Simulation summary

According to HSE06 with spin–orbit coupling, ordered GeSe0.2S0.8 (#12) has an intrinsic Seebeck coefficient at 300 K with DOS scattering of 245 μV K⁻¹, an intrinsic Seebeck coefficient at 600 K with DOS scattering of 156 μV K⁻¹ and an intrinsic Seebeck coefficient at 900 K with DOS scattering of 124 μV K⁻¹.

According to HSE, p-type carriers in scheelite-type SmVO4 has a S (300 K, doping 1e+18 cm⁻³) of 740 μV K⁻¹, a S (300 K, doping 1e+19 cm⁻³) of 541 μV K⁻¹, a S (300 K, doping 1e+20 cm⁻³) of 345 μV K⁻¹ and a S (300 K, doping 1e+21 cm⁻³) of 162 μV K⁻¹.

At the r²SCAN+rVV10 level, PbZrO3 (#148) (temp. 300 K) shows a median vg of heat-carrying phonons along the κ_max direction of 1.8 km/s and a median τ of heat-carrying phonons along the κ_max direction of 16 ps.

At the r²SCAN with spin–orbit coupling level, p-type carriers in BaYAuTeSe2 (#63) (remark: The undoped crystal's own electrons and holes change the coefficient by 10 μV/K or more up to 10¹⁸ per cm³ at 900 K, and the second set's often at heavier doping and lower temperature too. Those values hang on the gap, and on giving electrons and holes the same relaxation time. r2SCAN usually makes a gap too narrow. HSE06 gives these bands a gap of 1.43 eV) shows a S (900 K, doping 1e+18 cm⁻³) of 589 μV K⁻¹, a S (900 K, doping 1e+19 cm⁻³) of 416 μV K⁻¹, a S (900 K, doping 1e+20 cm⁻³) of 224 μV K⁻¹ and a S (900 K, doping 1e+21 cm⁻³) of 79 μV K⁻¹.

According to r²SCAN, Rb(HF)(H2PO4) (#33) has a percent change in lattice parameter a per 1% change in volume of 0.26, a percent change in lattice parameter b per 1% change in volume of 0.19 and a percent change in lattice parameter c per 1% change in volume of 0.55.

According to HSE06 with spin–orbit coupling, conduction electrons in Ca3TeS2 (#164) has a S (900 K, doping 1e+18 cm⁻³) of -634 μV K⁻¹, a S (900 K, doping 1e+19 cm⁻³) of -437 μV K⁻¹, a S (900 K, doping 1e+20 cm⁻³) of -244 μV K⁻¹ and a S (900 K, doping 1e+21 cm⁻³) of -86 μV K⁻¹.

At the HSE06 with spin–orbit coupling level, electrons in Au3SnP7 (P21/m) shows a S (600 K, doping 1e+18 cm⁻³) of -367 μV K⁻¹, a S (600 K, doping 1e+19 cm⁻³) of -300 μV K⁻¹, a S (600 K, doping 1e+20 cm⁻³) of -123 μV K⁻¹ and a S (600 K, doping 1e+21 cm⁻³) of -61 μV K⁻¹.

At the r²SCAN level, B27 TiSi shows an electron-phonon interaction constant λel-ph of 0.12, a proportion of the total e-ph coupling strength λ carried by the three lowest-lying branches of 16 %, a critical temperature for superconductivity of 0.00 K, a superconducting Tc from anisotropic theory of 0.00 K, a γ (with electron-phonon mass enhancement) of 1.2 mJ/(K² mol of formula units) and a total density of states at EF (spin up + spin down) of 0.23 per eV per atom.